## triclinic Mo4CuO12 (P-1)
r2SCAN+U results
total magnetic moment per atom: 0.00 Bohr magnetons per atom

## triclinic Sb4AsN35 (P1)
G0W0 with spin-orbit coupling results
calculated bandgap: 3.13 eV

## NaCuReCl6 (P21), (001) surface, slab: large
the study of adsorption in HSE06+D4 (starting from r2SCAN+rVV10's structures) results
E_ads of CO (HSE06+D4): -0.80 eV

## tetragonal Cd9Hg11Te4S16 (P-4)
r2SCAN+rVV10 results
K_0: 51 GPa